Computed values

According to DFT (PBE), Ta4MnS8 (P63/mmc) (remark: doubtful) has a density of states within about 0.4 eV of the Fermi energy of 0.357 states/eV per atom and a spin polarisation near the Fermi level of 27.56 %. According to revPBE, the (10-10) surface of Nb2C (P-3m1) (10.9 Å film) (remark: doubtful: it includes the strain energy of another functional's geometry) has a surface formation energy of 2.99 J m-2. At the DFT (PBEsol) level, Ga at the Li position (site 2 of 2) in Li$_{2}$Ag$_{3}$Au$_{3}$ (P$\bar{6}$m2, hexagonal) (25% Ga-doped) (remark: doubtful: the k-mesh, or the interpolation on it, may be too coarse) shows a density of states within about 0.4 eV of the Fermi energy of 0.301 states/eV per atom. At the r2SCAN meta-GGA level, the (11$\bar{2}$0) ferroelectric lithium metatantalate surface (7.8 Å thick) (remark: doubtful: it includes the strain energy of another functional's geometry) shows a surface formation energy of 1.54 J m-2. According to r2SCAN meta-GGA, the (110) rock-salt scandium(III) nitride surface (6.4 Å thick) has a CBM depth below vacuum of 2.30 eV. According to DFT (PBE), the (10$\bar{1}$0) surface plane of sudburyite (palladium monoantimonide) (P6$_{3}$/mmc, hexagonal) (3.6 Å thick) has a surface formation energy of 0.61 J m-2. At the r²SCAN+D3(BJ) level, P at the S position (next to 3 Mo) in TiMoS$_{2}$Te$_{2}$ (P3m1, trigonal) (on 1 of 8 sublattice sites) shows a unit-cell edge length a of 3.450 angstrom, a unit-cell parameter c of 12.88 angstrom, an average nearest-neighbor distance at the 3-coordinate dopant site of 2.416 angstrom and a volume change per atom of -0.243 %. According to rev-vdW-DF2, the (11$\bar{2}$0) HgZnS$_{2}$ surface (P3m1, trigonal) (4.0 Å thick) has a CBM depth below vacuum of 4.14 eV. According to DFT (PBE), the (110) surface of Mo2Pt3Pd (Pmm2) (9.0 Å film) has a density of states within about 0.2 eV of the Fermi energy of 0.698 states/eV per atom. According to SevenNet-l3i5+D3(BJ) (machine-learned potential), a silicon-on-gallium substitution in InGaAl2N4 (Pm) (1/4 substitution) has a substitution energy E$_{sub}$ of -1.44 eV. According to HSE06@PBE, LuBiAl$_{2}$O$_{6}$ (R3, rhombohedral) has a computed largest energy gap near the Fermi level of 4.311 eV and a computed highest occupied to lowest unoccupied eigenvalue gap of 4.311 eV. According to DFT (PBE), Hf at the Ti position in B27-titanium monoboride (on 1 of 16 sublattice sites) (remark: doubtful: it includes the strain energy of another functional's geometry) has a substitution energy E$_{sub}$ of 0.49 eV. According to PBE+D3(BJ), an atomically thin sheet of diantimony trisulfide (Sb$_{2}$S$_{3}$) (C2/m, monoclinic) (2 monolayers) has a CBM depth below vacuum of 4.79 eV. According to DFT (PBEsol), C at the N position (site 4 of 4) in WMoN$_{2}$ (P3m1, trigonal) (on 1 of 16 sublattice sites) (remark: doubtful: it includes the strain energy of another functional's geometry) has a substitution energy E$_{sub}$ of 0.96 eV. At the DFT (PBE) level, a (110) surface slab of TaNi$_{2}$ (≈11 Å thick, Ni → Fe substitution at the outermost Ni sites) shows a nearest-neighbor distance averaged over all atoms of 2.558 angstrom, a thickness between the outermost atoms of 9.027 angstrom and a first-neighbor distance from a substitutional site to the film's host atoms of 2.537 angstrom. At the PW91 level, the (11$\bar{2}$0) α-NaFeO2-type SrHfN$_{2}$ surface (4.9 Å thick) shows a CBM depth below vacuum of 1.91 eV.